First-principles data

Sc$_{2}$VN$_{3}$, (10$\bar{1}$0)-oriented slab, film thickness ~8 Å, {211}-oriented with respect to the parent cubic axes, Lu in place of the outermost Sc / DFT-PBE / magnetic moment: 0.1 μB per atom
ordered Zr$_{0.5}$Ti$_{0.5}$GeSi in #5 / DFT-PBEsol / density of states within about 0.2 eV of the Fermi level: 0.352 states/eV per atom